At the r2SCAN+rVV10 level, RbBeTiTe3 [P21/m] shows a number of electrons in occupied 4p states per Rb atom of 6.0, a centroid of the occupied Rb 4p PDOS (EF = 0) of -12.16 eV, a number of electrons in occupied 3d states per Ti atom of 2.8, a centroid of the occupied Ti 3d PDOS (EF = 0) of -1.90 eV, a number of electrons in occupied 5s states per Te atom of 1.7 and a centroid of the occupied Te 5s PDOS (EF = 0) of -11.34 eV.
According to r²SCAN, V6Mo5Mn [Immm] has a number of electrons in occupied 3d states per V atom of 3.9, a centroid of the occupied V 3d PDOS (EF = 0) of -1.72 eV, a number of electrons in occupied 4d states per Mo atom of 5.4, a centroid of the occupied Mo 4d PDOS (EF = 0) of -2.24 eV, a number of electrons in occupied 3d states per Mn atom of 5.7 and a centroid of the occupied Mn 3d PDOS (EF = 0) of -2.38 eV.
According to r²SCAN, Y3FeCo8 [R-3m] has a number of electrons in occupied 4d states per Y atom of 2.3, a centroid of the occupied Y 4d PDOS (EF = 0) of -2.48 eV, a number of electrons in occupied 3d states per Fe atom of 6.7, a centroid of the occupied Fe 3d PDOS (EF = 0) of -2.76 eV, a number of electrons in occupied 3d states per Co atom of 7.8 and a centroid of the occupied Co 3d PDOS (EF = 0) of -2.55 eV.
At the r2SCAN+rVV10 level, Cs2PaPuS4 [P2/m] shows a number of electrons in occupied 5p states per Cs atom of 5.9, a centroid of the occupied Cs 5p PDOS (EF = 0) of -10.44 eV, a number of electrons in occupied 6d states per Pa atom of 2.5, a number of electrons in occupied 5f states per Pa atom of 1.8, a centroid of the occupied Pa 5f PDOS (EF = 0) of -1.54 eV and a number of electrons in occupied 6d states per Pu atom of 1.9.
According to r²SCAN, Sc2TeO6 (scandium tellurate) [P42/mnm] has a number of electrons in occupied 2p states per O atom of 5.0 and a barycentre of the filled part of the O 2p band referenced to the valence band edge Ev of -2.55 eV.
According to r²SCAN, CaLa2RuC4 [C2/m] has a number of electrons in occupied 2p states per C atom of 3.1 and a centroid of the occupied C 2p PDOS (EF = 0) of -4.58 eV.
According to r2SCAN+rVV10, Fr3KH4 [Cmmm] has a number of electrons in occupied 3p states per K atom of 6.0, a barycentre of the filled part of the K 3p band referenced to the valence band edge Ev of -13.84 eV, a number of electrons in occupied 1s states per H atom of 1.6 and a barycentre of the filled part of the H 1s band referenced to the valence band edge Ev of -0.84 eV.
At the r²SCAN level, Y4SnC2Bi [P-6m2] shows a number of electrons in occupied 4d states per Y atom of 1.9, a number of electrons in occupied 5s states per Sn atom of 1.5, a centroid of the occupied Sn 5s PDOS (EF = 0) of -6.95 eV, a number of electrons in occupied 5p states per Sn atom of 2.8, a centroid of the occupied Sn 5p PDOS (EF = 0) of -1.81 eV and a number of electrons in occupied 2p states per C atom of 3.4.
According to r²SCAN, Nb6Co16Si7 G phase has a number of electrons in occupied 4d states per Nb atom of 4.3, a centroid of the occupied Nb 4d PDOS (EF = 0) of -2.70 eV, a number of electrons in occupied 3d states per Co atom of 7.9, a centroid of the occupied Co 3d PDOS (EF = 0) of -2.41 eV, a number of electrons in occupied 3p states per Si atom of 3.1 and a centroid of the occupied Si 3p PDOS (EF = 0) of -4.58 eV.
At the r²SCAN level, Sc2Pt4InAl [P-3m1] shows a number of electrons in occupied 3d states per Sc atom of 1.7, a centroid of the occupied Sc 3d PDOS (EF = 0) of -2.54 eV, a number of electrons in occupied 5d states per Pt atom of 9.0, a centroid of the occupied Pt 5d PDOS (EF = 0) of -3.56 eV, a number of electrons in occupied 5s states per In atom of 1.2 and a centroid of the occupied In 5s PDOS (EF = 0) of -6.37 eV.
According to r²SCAN, V6PdAs [Pm-3] has a number of electrons in occupied 4p states per As atom of 3.8 and a centroid of the occupied As 4p PDOS (EF = 0) of -4.99 eV.
According to r²SCAN, La2Ni3PtSi4 [P-4m2] has a number of electrons in occupied 5d states per La atom of 2.4, a centroid of the occupied La 5d PDOS (EF = 0) of -2.92 eV, a number of electrons in occupied 4f states per La atom of 0.2, a centroid of the occupied La 4f PDOS (EF = 0) of -2.11 eV, a number of electrons in occupied 3d states per Ni atom of 8.8 and a centroid of the occupied Ni 3d PDOS (EF = 0) of -2.19 eV.
According to r²SCAN, Ir3GaAl2 [P4/mmm] has a number of electrons in occupied 5d states per Ir atom of 8.2, a centroid of the occupied Ir 5d PDOS (EF = 0) of -4.17 eV, a number of electrons in occupied 4s states per Ga atom of 1.0, a centroid of the occupied Ga 4s PDOS (EF = 0) of -9.27 eV, a number of electrons in occupied 4p states per Ga atom of 2.2 and a centroid of the occupied Ga 4p PDOS (EF = 0) of -5.96 eV.
According to r²SCAN, Ac5As2O10Cl [C2/m] has a number of electrons in occupied 4p states per As atom of 1.8, a barycentre of the filled part of the As 4p band referenced to the valence band edge Ev of -3.53 eV, a number of electrons in occupied 2p states per O atom of 4.7, a barycentre of the filled part of the O 2p band referenced to the valence band edge Ev of -2.00 eV, a number of electrons in occupied 3p states per Cl atom of 5.4 and a barycentre of the filled part of the Cl 3p band referenced to the valence band edge Ev of -2.33 eV.
According to r²SCAN, Ta3Al3C [Fd-3m] has a number of electrons in occupied 5d states per Ta atom of 4.0, a centroid of the occupied Ta 5d PDOS (EF = 0) of -2.95 eV, a number of electrons in occupied 3p states per Al atom of 2.3, a centroid of the occupied Al 3p PDOS (EF = 0) of -4.34 eV, a number of electrons in occupied 2p states per C atom of 3.3 and a centroid of the occupied C 2p PDOS (EF = 0) of -4.54 eV.
According to r²SCAN, CaScNpO6 [P-31c] has a number of electrons in occupied 3d states per Sc atom of 1.2, a barycentre of the filled part of the Sc 3d band referenced to the valence band edge Ev of -2.28 eV, a number of electrons in occupied 6d states per Np atom of 1.7, a barycentre of the filled part of the Np 6d band referenced to the valence band edge Ev of -3.31 eV, a number of electrons in occupied 5f states per Np atom of 3.5 and a barycentre of the filled part of the Np 5f band referenced to the valence band edge Ev of -1.92 eV.
At the r²SCAN level, Ba2Au4InGa3 [P-4m2] shows a number of electrons in occupied 5p states per In atom of 2.3, a centroid of the occupied In 5p PDOS (EF = 0) of -2.86 eV, a number of electrons in occupied 4s states per Ga atom of 1.5, a centroid of the occupied Ga 4s PDOS (EF = 0) of -6.09 eV, a number of electrons in occupied 4p states per Ga atom of 2.5 and a centroid of the occupied Ga 4p PDOS (EF = 0) of -2.86 eV.
At the r²SCAN level, La2IrPd [P21/m] shows a number of electrons in occupied 4d states per Pd atom of 9.2 and a centroid of the occupied Pd 4d PDOS (EF = 0) of -3.30 eV.
At the r²SCAN level, CuNiMn4Se8 [F-43m] shows a number of electrons in occupied 3d states per Cu atom of 9.6, a centroid of the occupied Cu 3d PDOS (EF = 0) of -2.61 eV, a number of electrons in occupied 3d states per Ni atom of 8.7, a centroid of the occupied Ni 3d PDOS (EF = 0) of -2.16 eV, a number of electrons in occupied 3d states per Mn atom of 5.3 and a centroid of the occupied Mn 3d PDOS (EF = 0) of -3.57 eV.
At the r2SCAN+rVV10 level, C6H5K2NaO7 (sodium dipotassium citrate) [P-1] shows a number of electrons in occupied 2p states per O atom of 4.8 and a barycentre of the filled part of the O 2p band referenced to the valence band edge Ev of -2.86 eV.
According to r2SCAN+rVV10, CeAgI6 [P-1] has a number of electrons in occupied 4d states per Ag atom of 9.8, a centroid of the occupied Ag 4d PDOS (EF = 0) of -3.85 eV, a number of electrons in occupied 5d states per Ce atom of 2.2, a number of electrons in occupied 4f states per Ce atom of 1.1, a centroid of the occupied Ce 4f PDOS (EF = 0) of -0.91 eV and a number of electrons in occupied 5p states per I atom of 5.2.
At the r²SCAN level, La4Rh [I41/amd] shows a number of electrons in occupied 5d states per La atom of 2.1, a centroid of the occupied La 5d PDOS (EF = 0) of -1.23 eV, a number of electrons in occupied 4f states per La atom of 0.1, a centroid of the occupied La 4f PDOS (EF = 0) of -1.55 eV, a number of electrons in occupied 4d states per Rh atom of 8.2 and a centroid of the occupied Rh 4d PDOS (EF = 0) of -3.04 eV.
According to r²SCAN, SrSiN2 [P21/c] has a number of electrons in occupied 3p states per Si atom of 1.1, a barycentre of the filled part of the Si 3p band referenced to the valence band edge Ev of -4.41 eV, a number of electrons in occupied 2p states per N atom of 4.6 and a barycentre of the filled part of the N 2p band referenced to the valence band edge Ev of -2.66 eV.
According to r²SCAN, Pb2Hg4O(NO3)6 [Fd-3m] has a number of electrons in occupied 2p states per N atom of 1.8, a barycentre of the filled part of the N 2p band referenced to the valence band edge Ev of -7.35 eV, a number of electrons in occupied 2p states per O atom of 4.5 and a barycentre of the filled part of the O 2p band referenced to the valence band edge Ev of -2.86 eV.
According to r²SCAN, GdNb2O6 [P-1] has a number of electrons in occupied 5d states per Gd atom of 1.1, a barycentre of the filled part of the Gd 5d band referenced to the valence band edge Ev of -6.08 eV, a number of electrons in occupied 4f states per Gd atom of 7.1, a barycentre of the filled part of the Gd 4f band referenced to the valence band edge Ev of -5.67 eV, a number of electrons in occupied 4d states per Nb atom of 2.7 and a barycentre of the filled part of the Nb 4d band referenced to the valence band edge Ev of -6.37 eV.
At the r2SCAN+rVV10 level, C3H5N5O [P21/c] shows a number of electrons in occupied 2p states per N atom of 3.8 and a barycentre of the filled part of the N 2p band referenced to the valence band edge Ev of -4.43 eV.
At the r²SCAN level, Y3CoAl3Sn2 [P-62m] shows a number of electrons in occupied 4d states per Y atom of 2.2, a centroid of the occupied Y 4d PDOS (EF = 0) of -2.40 eV, a number of electrons in occupied 3d states per Co atom of 7.9, a centroid of the occupied Co 3d PDOS (EF = 0) of -1.74 eV, a number of electrons in occupied 3p states per Al atom of 2.2 and a centroid of the occupied Al 3p PDOS (EF = 0) of -3.36 eV.
According to r2SCAN+rVV10, Cs2BaTa6O3Br15 [P-31c] has a number of electrons in occupied 5p states per Cs atom of 6.0, a centroid of the occupied Cs 5p PDOS (EF = 0) of -8.07 eV, a number of electrons in occupied 5p states per Ba atom of 6.0, a centroid of the occupied Ba 5p PDOS (EF = 0) of -12.46 eV, a number of electrons in occupied 5d states per Ta atom of 3.4 and a centroid of the occupied Ta 5d PDOS (EF = 0) of -2.78 eV.
According to r²SCAN, MgIr2Sn [P4/mmm] has a number of electrons in occupied 5d states per Ir atom of 8.4, a centroid of the occupied Ir 5d PDOS (EF = 0) of -2.62 eV, a number of electrons in occupied 5s states per Sn atom of 1.3, a centroid of the occupied Sn 5s PDOS (EF = 0) of -8.96 eV, a number of electrons in occupied 5p states per Sn atom of 2.9 and a centroid of the occupied Sn 5p PDOS (EF = 0) of -4.67 eV.
According to r2SCAN+U+rVV10, Bi2CuF12 [P-1] has a number of electrons in occupied 2p states per F atom of 5.5 and a barycentre of the filled part of the F 2p band referenced to the valence band edge Ev of -2.25 eV.
At the r2SCAN+rVV10 level, GeNb2Se6 [C2/m] shows a number of electrons in occupied 4s states per Ge atom of 1.8, a centroid of the occupied Ge 4s PDOS (EF = 0) of -7.16 eV, a number of electrons in occupied 4p states per Ge atom of 2.2, a number of electrons in occupied 4d states per Nb atom of 4.0, a number of electrons in occupied 4p states per Se atom of 4.3 and a centroid of the occupied Se 4p PDOS (EF = 0) of -3.09 eV.
At the r²SCAN level, BaSrTi2OSe2F2 [I4mm] shows a number of electrons in occupied 4p states per Se atom of 5.0, a centroid of the occupied Se 4p PDOS (EF = 0) of -4.79 eV, a number of electrons in occupied 2p states per F atom of 5.7 and a centroid of the occupied F 2p PDOS (EF = 0) of -7.49 eV.